Simulation summary

compound & symmetry & method & formation energy [eV per atom] & experiment \\
\hline
LiBeF$_3$ & No. 72 & PBE & -3.15 & LiBeF3 (phase not stated): formation enthalpy = -394.8 kcal/mol, or -3.424 eV/atom (298 K) \\
V$_3$O$_4$F & No. 9 & r²SCAN+U & -2.61 & - \\
AlB2-type TaB2 & P6/mmm & r²SCAN & -0.68 & formation enthalpy = -50 kcal/mol (298 K) \\
KLiBe$_2$As$_2$ & No. 164 & r²SCAN+rVV10 & -0.54 & - \\
AcSbTe & No. 62 & PBE & -1.24 & - \\
Ti$_4$Co$_4$Si$_7$ & No. 139 & r²SCAN & -0.70 & - \\
BiMnO(BO$_3$) & No. 62 & r²SCAN+U & -2.04 & - \\
ScCuB4 & Cmmm & PBE & -0.37 & - \\